We ran PBEsol on Al2Ag2S2TeSe in P1 (ordered P1 structure with 58% unlike-atom pairs) and found that its energy relative to the P1 order with 67% unlike pairs is 62.28 meV/atom.
When In5As2P2Sb in P1 (ordered P1 structure with 56% unlike-atom pairs) is calculated with GFN1-xTB (tight binding), the energy relative to the P1 order with 67% unlike pairs is 3.015 meV/atom.
We ran HSE06 on Al2AgCuS3Te in Cm and found that its energy relative to the P1 order with 67% unlike pairs is 20.31 meV/atom.
When Zn5Te2SSe2 in P1 (ordered P1 structure with 39% unlike-atom pairs) is calculated with PBEsol, the energy relative to the P1 order with 67% unlike pairs is 1.399 meV/atom.
When Ga2CuAgTe3Se in Pc is calculated with r2SCAN+SOC (remark: doubtful: it includes the strain energy of another functional's geometry), the energy relative to the P1 order with 67% unlike pairs is 29.60 meV/atom.
When Zr3S2Te2Se2 in P1 (P1 order with 40% unlike pairs) is calculated with r2SCAN+D3(BJ), the energy relative to the P1 order with 67% unlike pairs is 0.979 meV/atom.